Simulation summary

## freestanding (101)-oriented tetragonal ZrO2 (P42/nmc) thin film with a thickness of 2 cation layers, indexed on a 3.6 × 3.6 × 5.2 Å cell, bare
r2SCAN+rVV10 results
remark: not checked against measurements
diagonal component of the surface stress tensor along the 7.19 Å cell edge (tension positive): 5.52 N/m
surface stress perpendicular to the 7.19 Å cell edge (tensile positive): 4.78 N/m
absolute in-plane shear surface stress parallel to the 7.19 Å cell edge: 0.01 N/m